Computed values

Task: estimate the r²SCAN+SOC result for hexagonal CeFe2Al3 intermetallic (space group P6/mmm, no. 191) (remark: doubtful).
Answer: magnetic moment 0.00 μB per atom

Q: What does PET-OMAD-S (machine-learned potential) give for tetragonal TaZrInAl intermetallic (space group P4mm, no. 99)?
A: The bulk elastic modulus is 124 GPa.